First-principles data

| formula | case | theory | average Bader charge per Ga atom [e] | average Bader charge per Si atom [e] | average Bader charge per Zn atom [e] | average Bader charge per N atom [e] |
|---|---|---|---|---|---|---|
| rs-GaN with 8.33 cation% Zn and 8.33 cation% Si | stress-free, Ga40Zn4Si4N48 SQS supercell, one configuration | r2SCAN+rVV10 | 1.76 | 3.10 | 1.22 | -1.83 |